First-principles data

An O atom (bonded to 2 Si of the surface; O-surface Si 1.65 to 1.67 Å) of reacted RuO4 (split into ORu (on Si) and 3 × O (on Si)) on Si(100)-(2×1) with every dimer capped by one NH₂ and one H, the NH₂ groups aligned on one side of the row (coverage 0.85 per nm²) was studied in r2SCAN ΔSCF on r2SCAN+rVV10 geometries (remark: its lab check passed, but had no case like this; other products may be lower), where its core-level O 1s binding energy (from the vacuum level of the adsorbate-free surface, calibrated to one measured line) equals 535.42 eV. An O atom (in C3H9NOZr; bonded to H and Zr, and to Zr of the surface) of the adsorbed product of the step (O)2Zr(NEtMe)2* + H2O → (O)2Zr(NEtMe)(OH)* + HNEtMe (earlier: Zr(NEtMe)4 binds at O-H and loses NEtMe as HNEtMe, then the grafted group loses NEtMe as HNEtMe to another O-H) on hydroxylated monoclinic ZrO2(-111), with 4.5 bridging OH per nm² (coverage 0.75 per nm²) was studied in PBEsol ΔSCF on r2SCAN+rVV10 geometries (remark: its lab check passed, but had no case like this; the product may have lower forms), where its core-level O 1s binding energy (from the vacuum level of the adsorbate-free surface, calibrated to one measured line) equals 535.99 eV and its core-level O 1s binding-energy shift (relative to the substrate's own line) equals 1.16 eV. A surface O atom (bonded to 3 Y, and to Ti of the adsorbate; 1.0 Å below the adsorbate-free surface's top heavy atom) beside the adsorbed product of the step O-H* + TiCl4 → O-TiCl3* + HCl on hydroxylated bixbyite Y₂O₃(111) substrate with 3.1 × 10¹⁴ bridging OH groups/cm² (coverage 0.52 per nm²) was studied in HSE06 ΔSCF on r2SCAN+rVV10 geometries (remark: its lab check passed, but had no case like this; the product may have lower forms), where its core-level O 1s binding energy (from the vacuum level of the adsorbate-free surface, calibrated to one measured line) equals 533.90 eV and its core-level O 1s binding-energy shift (relative to the substrate's own line) equals 1.09 eV. Within r2SCAN ΔSCF, an added O atom (bonded to 1 Ta at 1.77 Å and 1 Al at 1.91 Å with an angle of 168°; 2.0 Å into the amorphous Al2O3 from the electrode's outer plane) at interstitial O (2.0 Å into the amorphous Al2O3 from the electrode's outer plane) in a stack of TaN(001)/a-Al₂O₃/TaN(001) MIM structure with 4.8 added oxygen atoms per nm² (remark: atoms' shifts narrowly missed their lab check; one small model of the interface; the stack has a lower, rebuilt form; includes a wider rearrangement of the stack; atoms move off their sites; the oxide's binding energies are probably too high) is found to have a core-level O 1s binding energy (from the Fermi level, calibrated to one measured line) of 530.41 eV. Within r2SCAN ΔSCF on r2SCAN+rVV10 geometries, an O atom (in C10H14CuO4; bonded to C, and to Cu of the surface; one of 2 alike) of the adsorbed product of the step Cu(acac)2 → Cu(acac)* + acac* on clean (111) surface of copper (coverage 1.14 per nm²) (remark: its lab check passed, but had no case like this; the product may have lower forms) is found to have a core-level O 1s binding energy (from the Fermi level, calibrated to one measured line) of 530.91 eV. Within PBEsol ΔSCF on r2SCAN+rVV10 geometries, a surface O atom (bonded to H and 2 Al, and to Zn of the adsorbate; 0.1 Å above the adsorbate-free surface's top heavy atom) beside the adsorbed product of the step O-H* + O-ZnEt* → (O)2Zn* + C2H6 (earlier: ZnEt2 binds at O-H and loses Et as C2H6) on hydroxylated α-Al2O3(0001), with 15.3 bridging OH per nm² (coverage 0.73 per nm²) (remark: its lab check passed, but had no case like this; the product may have lower forms) is found to have a core-level O 1s binding energy (from the vacuum level of the adsorbate-free surface, calibrated to one measured line) of 536.98 eV and a core-level O 1s binding-energy shift (relative to the substrate's own line) of 2.64 eV. A surface O atom (bonded to 3 Hf, and to Hf of the adsorbate; 1.5 Å below the adsorbate-free surface's top heavy atom) beside reacted Hf(NMe2)4 (split into C6H19HfN3 (with H from the slab, on Hf and O) and C2H7N (with H from the slab, with no bond to the surface)) on hydroxylated monoclinic HfO2(-111), with 2.3 terminal OH, 2.3 bridging OH and 2.3 H2O per nm² (coverage 0.76 per nm²) was studied in HSE06 ΔSCF on r2SCAN+rVV10 geometries (remark: its lab check passed, but had no case like this; other products may be lower), where its core-level O 1s binding energy (from the vacuum level of the adsorbate-free surface, calibrated to one measured line) equals 534.75 eV and its core-level O 1s binding-energy shift (relative to the substrate's own line) equals 0.03 eV. Within PBEsol ΔSCF on r2SCAN+rVV10 geometries, an O atom (in Cl2MoO2; bonded to Mo) of reacted MoO2Cl2 (turned into Cl3MoO2 (with Cl from the slab, on Si)) on Cl-terminated Si₀.₅Ge₀.₅(100)-(2×1) (one Cl per dimer atom) (coverage 0.82 per nm²) (remark: its lab check passed, but had no case like this; one random arrangement of the alloy; other products may be lower; less sure, as electrons probably drifted into a level that the hole pulls down) is found to have a core-level O 1s binding energy (from the vacuum level of the adsorbate-free surface, calibrated to one measured line) of 536.81 eV. Within r2SCAN ΔSCF on r2SCAN+rVV10 geometries, a surface O atom (bonded to 3 Ti, and to Zr of the adsorbate; 0.8 Å below the adsorbate-free surface's top heavy atom) beside intact adsorbed ZrCl4 on clean (101) face of TiO₂ in the anatase structure (coverage 0.86 per nm²) (remark: its lab check passed, but had no case like this) is found to have a core-level O 1s binding energy (from the vacuum level of the adsorbate-free surface, calibrated to one measured line) of 535.70 eV, a core-level O 1s binding-energy shift (relative to the substrate's own line) of 0.12 eV, an initial-state part of the O 1s shift (relative to the substrate's own line) of 0.03 eV and a final-state (screening) part of the O 1s shift (relative to the substrate's own line) of 0.09 eV. An O atom (bonded to 1 Ti at 1.98 Å and 2 Hf at 2.02 to 2.06 Å; 4.1 Å from the defect's centre; 2.0 Å into the amorphous HfO2 from the electrode's outer plane) at O on C's site (2.0 Å into the electrode from the electrode's outer plane) in a stack of Ti₃AlC(001)/amorphous HfO₂/Ti₃AlC(001) was studied in PBEsol ΔSCF on r2SCAN geometries (remark: atoms' shifts narrowly missed their lab check; one small model of the interface; the stack's own moments are left out; the oxide's binding energies are probably too high), where its core-level O 1s binding energy (from the Fermi level, calibrated to one measured line) equals 531.03 eV. An O atom (bonded to 2 Hf at 2.08 to 2.10 Å and 2 Mo at 2.15 to 2.23 Å; 2.9 Å from the defect's centre; 1.8 Å into the monoclinic HfO2(010) from the electrode's outer plane) at N on O's site (1.4 Å outside the electrode's outer plane) in a stack of m-HfO₂(010) between Mo(110) electrodes was studied in r2SCAN ΔSCF (remark: atoms' shifts narrowly missed their lab check; one small model of the interface; the oxide's binding energies are probably too high), where its core-level O 1s binding energy (from the Fermi level, calibrated to one measured line) equals 530.86 eV. A surface O atom (bonded to 2 Ta, and to Al of the adsorbate; 1.7 Å below the adsorbate-free surface's top heavy atom) beside the adsorbed product of the step O-AlMe(OiPr)* + H2O → O-Al(OH)(OiPr)* + CH4 (earlier: AlMe2(OiPr) monomer binds at O-H and loses Me as CH4) on am-Ta₂O₅ with a surface OH concentration of 4.7 per nm² (coverage 0.79 per nm²) was studied in r2SCAN ΔSCF on r2SCAN+rVV10 geometries (remark: its lab check passed, but had no case like this; one small patch, and a learned potential made the glass; the surface is metastable, as it has a lower form; the product may have lower forms), where its core-level O 1s binding energy (from the vacuum level of the adsorbate-free surface, calibrated to one measured line) equals 535.39 eV, its core-level O 1s binding-energy shift (relative to the substrate's own line) equals 0.16 eV, its initial-state part of the O 1s shift (relative to the substrate's own line) equals -0.27 eV and its final-state (screening) part of the O 1s shift (relative to the substrate's own line) equals 0.43 eV. A surface O atom (bonded to H and Al, and to Si of the adsorbate; donating an H bond to O; level with the adsorbate-free surface's top heavy atom) beside intact adsorbed SiH2Cl2 on AlN(101̄0) with 1 ML of OH on Al and 1 ML of H on N (1 ML = one per top-layer atom of that element) (coverage 1.08 per nm²) was studied in r2SCAN ΔSCF on r2SCAN+rVV10 geometries (remark: its lab check passed, but had no case like this; the surface is metastable, as it has a lower form), where its core-level O 1s binding energy (from the vacuum level of the adsorbate-free surface, calibrated to one measured line) equals 537.71 eV. A surface O atom (bonded to Si, and to V of the adsorbate; 0.4 Å below the adsorbate-free surface's top heavy atom) beside the adsorbed product of the step O-VO(OiPr)2* + H → O-VO(OiPr)(OCMe2)* + H2 (earlier: VO(OiPr)3 binds at O-H and loses OiPr as iPrOH) on α-cristobalite SiO2(101) with 4.9 single silanols per nm² (coverage 0.61 per nm²) was studied in HSE06 ΔSCF on r2SCAN+rVV10 geometries (remark: its lab check passed, but had no case like this; the product may have lower forms), where its core-level O 1s binding energy (from the vacuum level of the adsorbate-free surface, calibrated to one measured line) equals 536.06 eV and its core-level O 1s binding-energy shift (relative to the substrate's own line) equals -1.89 eV. Within HSE06 ΔSCF on r2SCAN+rVV10 geometries, a surface O atom (bonded to H and Ga, and to Ga of the adsorbate; 0.3 Å below the adsorbate-free surface's top heavy atom) beside the adsorbed product of the step O-GaEt2* + N2O → O-GaEt(OEt)* + N2 (earlier: GaEt3 binds at O-H and loses Et as C2H6) on OH-covered β-Ga₂O₃(010) (terminal hydroxyl density 5.8 nm⁻², bridging hydroxyl density 5.8 nm⁻²) (coverage 0.73 per nm²) (remark: its lab check passed, but had no case like this; the product may have lower forms) is found to have a core-level O 1s binding energy (from the vacuum level of the adsorbate-free surface, calibrated to one measured line) of 537.85 eV and a core-level O 1s binding-energy shift (relative to the substrate's own line) of 2.10 eV. A surface O atom (bonded to H and Sn, and to Ga of the adsorbate; donating an H bond to O; 0.1 Å above the adsorbate-free surface's top heavy atom) beside the adsorbed product of the step O-GaMe2* + H2O → O-GaMe(OH)* + CH4 (earlier: GaMe3 binds at O-H and loses Me as CH4) on hydroxylated rutile SnO₂(110) with 4.7 terminal and 4.7 bridging OH per nm² (coverage 0.78 per nm²) was studied in HSE06 ΔSCF on r2SCAN+rVV10 geometries (remark: its lab check passed, but had no case like this; the product may have lower forms), where its core-level O 1s binding energy (from the vacuum level of the adsorbate-free surface, calibrated to one measured line) equals 537.52 eV and its core-level O 1s binding-energy shift (relative to the substrate's own line) equals 1.48 eV. Within HSE06 ΔSCF on r2SCAN+rVV10 geometries, a surface O atom (bonded to 3 Cu, and to Si of the adsorbate; 0.3 Å above the adsorbate-free surface's top heavy atom) beside reacted Si2Cl6 (split into Cl4Si2 (on Cu and O) and 2 × Cl (on Cu)) on bare Cu2O(111) (coverage 0.81 per nm²) (remark: its lab check passed, but had no case like this; another termination may be more stable; the surface is metastable, as it has a lower form; other products may be lower; less sure, as electrons probably drifted into a level that the hole pulls down) is found to have a core-level O 1s binding energy (from the vacuum level of the adsorbate-free surface, calibrated to one measured line) of 536.18 eV and a core-level O 1s binding-energy shift (relative to the substrate's own line) of 0.51 eV. Within RPBE ΔSCF on r2SCAN+rVV10 geometries, an O atom (bonded to C and Ti, and to 2 Mo of the surface) of intact adsorbed Ti(OiPr)4 on clean (110) surface of molybdenum (coverage 0.65 per nm²) (remark: its lab check passed, but had no case like this) is found to have a core-level O 1s binding energy (from the Fermi level, calibrated to one measured line) of 531.99 eV. An O atom (in a molecule with no bond to the surface; bonded to H and C; accepting an H bond from N, donating an H bond to N) of intact adsorbed tBuCOOH on NH₂- and NH-covered beta-phase Si₃N₄(0001) (6.0 and 6.0 per nm², respectively) (coverage 0.67 per nm²) was studied in r2SCAN ΔSCF on r2SCAN+rVV10 geometries (remark: its lab check passed, but had no case like this), where its core-level O 1s binding energy (from the vacuum level of the adsorbate-free surface, calibrated to one measured line) equals 536.63 eV. A surface O atom (bonded to H and Zn, and to Si of the adsorbate; donating an H bond to O; 0.6 Å above the adsorbate-free surface's top heavy atom) beside intact adsorbed SiF4 on hydroxylated wurtzite ZnO(0001), with 5.6 bridging OH per nm² (coverage 0.92 per nm²) was studied in HSE06 ΔSCF on r2SCAN+rVV10 geometries (remark: its lab check passed, but had no case like this; the slab has an unscreened polarization field; the slab's own field lowers the top's lines by roughly 0.2 eV against the substrate's; a bond of the surface opens), where its core-level O 1s binding energy (from the vacuum level of the adsorbate-free surface, calibrated to one measured line) equals 535.50 eV and its core-level O 1s binding-energy shift (relative to the substrate's own line) equals 2.39 eV. An O atom (bonded to S, and to Ti of the surface) of intact adsorbed SO2 on bare (001) surface of C54-TiSi₂ (coverage 0.64 per nm²) was studied in PBEsol ΔSCF on r2SCAN+rVV10 geometries (remark: its lab check passed, but had no case like this; the thin slab distorts; the surface is metastable, as it has a lower form; at best metastable, as a reacted form is lower), where its core-level O 1s binding energy (from the Fermi level, calibrated to one measured line) equals 531.64 eV. Within r2SCAN ΔSCF on r2SCAN+rVV10 geometries, a surface O atom (bonded to H and 3 La, and to Hf of the adsorbate; donating an H bond to O; 0.1 Å below the adsorbate-free surface's top heavy atom) beside the adsorbed product of the step O-Hf(NMe2)3* + H2O → O-Hf(NMe2)2(OH)* + HNMe2 (earlier: Hf(NMe2)4 binds at O-H and loses NMe2 as HNMe2) on hexagonal La₂O₃(0001) hydroxylated to 10.0 OH groups/nm² (coverage 0.83 per nm²) (remark: its lab check passed, but had no case like this; one of several forms of this termination; the surface is metastable, as it has a lower form; the product may have lower forms; a little less sure, as it converged slowly) is found to have a core-level O 1s binding energy (from the vacuum level of the adsorbate-free surface, calibrated to one measured line) of 534.25 eV. Within RPBE ΔSCF on r2SCAN+rVV10 geometries, a surface O atom (bonded to 3 Ti, and to C of the adsorbate; 0.1 Å above the adsorbate-free surface's top heavy atom) beside reacted CF2 (turned into CHF2 (with H from the slab, on O)) on (111)-oriented TiN with O on every N site of the next growth layer and H attached to one of every three such O atoms (coverage 1.08 per nm²) (remark: its lab check passed, but had no case like this; an idealized termination; other products may be lower) is found to have a core-level O 1s binding energy (from the Fermi level, calibrated to one measured line) of 532.99 eV. Within PBEsol ΔSCF on r2SCAN+rVV10 geometries, a surface O atom (bonded to H, and to Hf of the adsorbate; donating an H bond to Cl; level with the adsorbate-free surface's top heavy atom) beside reacted HfCl4 (split into Cl3HHfO (with OH from the slab, on O) and Cl (on Ge)) on Ge(100)-(2×1) with every dimer capped by one OH and one H, the OH groups aligned on one side of the row (coverage 0.78 per nm²) (remark: its lab check passed, but had no case like this; other products may be lower) is found to have a core-level O 1s binding energy (from the vacuum level of the adsorbate-free surface, calibrated to one measured line) of 536.01 eV.